Calculated properties

- InGaZnO4 in P2/m, Li on Zn's site, Ga and Zn ordered in rows, charge 0, spin 1/2, about C1 symmetry, nucleus: Li with 4 O at 1.95 to 2.03 Å, part of the defect, 2.03 Å from the atom with the most spin: DFT-HSE06 smallest-magnitude principal component of the ⁷Li HFC tensor 2.14 MHz, ⁷Li principal hyperfine coupling constant of intermediate magnitude -4.94 MHz, ⁷Li principal hyperfine coupling constant of largest magnitude -5.93 MHz